Task: estimate the HSE06 hybrid DFT result for TiFeGa [I4mm] (on the lattice of VFeGa).
Answer: compression modulus 247 GPa

Q: What does EAM (force field) give for Co3AgAu3 [I4mm]?
A: The polycrystalline shear modulus in the Voigt-Reuss-Hill approximation is 39.82 GPa, the Young's modulus E in the Hill approximation is 110.3 GPa, the C11 is 205.9 GPa, the C12 is 128.8 GPa, the C13 is 149.4 GPa and the C33 is 172.6 GPa.

Task: estimate the r2SCAN meta-GGA result for ordered Hf₀.₅Ti₀.₅TaSi₂ [Pmmm].
Answer: volume per atom 15.8 A^3/atom

Task: estimate the DFT-LDA result for ordered Ti₁.₅Hf₁.₅C₂ [P3m1] (on the lattice of Ti3V3C4).
Answer: electronic DOS in a window of about ±0.2 eV centered on the Fermi energy 0.275 states/eV per atom

Task: estimate the HSE12s result for MnCoNbSi₂ [I-4m2] (on the lattice of MnCoZrSi2).
Answer: total magnetic moment per atom 1.02 μB per atom

Task: estimate the PET-OMAD-S+D3(BJ) (machine-learned potential) result for CSe₂ [P4₂/mnm] (at 0.5 GPa).
Answer: volume per atom 24.3 A^3/atom

Task: estimate the MACE-MPA-0+D3(BJ) (machine-learned potential) result for SnZrO₃ [P4mm] (-1% uniaxial strain along [110]).
Answer: volume per atom 14.9 A^3/atom

Q: What does r2SCAN meta-GGA give for DyFe₃B₂ [P6/mmm] (+2.25% shear strain between [11-20] and [0001])?
A: The electronic DOS in a window of about ±0.2 eV centered on the Fermi energy is 0.928 states/eV per atom, the electron spin polarization in an energy window around EF is -73.02 % and the largest on-site spin moment is 4.630 μ_B.